Calculated properties

Calculations on the dissociation of [Zr(C$_2$H$_5$NO$_2$)(OH)$_2$(H$_2$O)$_4$]²⁺ into [Zr(C$_2$H$_4$NO$_2$)(OH)$_2$(H$_2$O)$_3$]⁺, H$_2$O and H⁺ in water (ligand, in any protonation state: glycinate) with LC-ωPBE-D3(BJ)/SMD//B3LYP-D4 with no outer waters and a literature proton hydration energy (remark: the same calculation in ωB97M-V/SMD missed its lab check; the method's mean absolute error on like measurements is 4.1 log units) yield a −log K$_a$ at 25 °C of -0.7.